Q: What does TASK give for a molybdenum vacancy close to the a-HfO₂/ML-MoS₂ interface (3.1 Å into monolayer MoS₂ from interface 2, site bonded to 6 S) (remark: one site in one model; the carrier is trapped on other atoms nearby; not converged with the cell's size; the same calculation in HSE06 missed its lab check)?
A: The ε(+1/-1) − E_VBM (monolayer MoS₂) is 0.70 eV and the ε(-1/-2) − E_VBM (monolayer MoS₂) is 1.41 eV.

Q: What does HISS give for interstitial H near the interface of amorphous Al2O3 on monolayer MoS2 (0.4 Å into the amorphous Al2O3 from interface 1, bonded to 1 O at charge +1, bonded to 1 S at charge -1) (remark: one site in one model; one charge is only metastable; the same calculation in HSE06 missed its lab check)?
A: The ε(+1/-1) − E_VBM (monolayer MoS₂) is 2.82 eV.